First-principles data

crystal & space group & functional & remark & energy of formation [eV per atom] \\
\hline
CuAl4Si & R-3m & PBEsol & - & -0.05 \\
InGaPBi & P3m1 & PBEsol & - & -0.05 \\
RbCsI2S6 & Pm & PBEsol & - & -0.09 \\
Ta3Ru2In3 & P-62m & r2SCAN+D3(BJ)+SOC & - & -0.13 \\
TiSnS$_2$Te$_2$ & P3m1 & LDA & - & -0.64 \\
TiCr$_3$ & Immm & r²SCAN & - & 0.24 \\
ScPt6Cu & P4/mmm & PBEsol & - & -0.58 \\
SrYAgSe3 & Cmcm & HSE06 & - & -1.71 \\
Ca2FeH6 & Fm-3m & PBEsol & - & -0.62 \\
SnPtS2Se2 & P3m1 & vdW-DF-cx & doubtful: it includes the strain energy of another functional's geometry & -0.43 \\
MgCd$_3$Zn$_3$Te$_7$ & R3m & r²SCAN & - & -0.62 \\
BaCa$_3$S$_4$ & Cmmm & PBEsol & - & -2.15 \\
GaAlPBi & P$\bar{4}$m2 & LDA & doubtful: it includes the strain energy of another functional's geometry & -0.11 \\
Na3Ta2NbO9 & Cmmm & r²SCAN & - & -2.82 \\
LaGaOSe$_2$ & Pbcm & PBEsol+D3(BJ) & doubtful: it includes the strain energy of another functional's geometry & -1.85 \\
WMoN2 & P3m1 & RPA@r2SCAN & doubtful: it includes the strain energy of another functional's geometry & -0.02 \\